First-principles data

Within r2SCAN+rVV10, a Cl atom (bonded to W; one of 6 alike) of gaseous tungsten hexachloride (WCl6) (single molecule in vacuum) is found to have a bond length Cl-W of 2.29 Å. Within r2SCAN+rVV10, a Cl atom (in Cl2W; bonded to W, and to Si of the surface) of reacted WCl5 (split into Cl2W (on Co and Si), 2 × Cl (on Si) and Cl (on Co and Si)) on pristine CoSi2(111) terminated by a complete Si–Co–Si triple layer (coverage = 0.91/nm2) (remark: other products may be lower) is found to have a bond length Cl-W of 2.61 Å, a bond length Cl-Si (to the surface) of 2.20 Å and a height above the adsorbate-free surface's top heavy atom of 2.3 Å.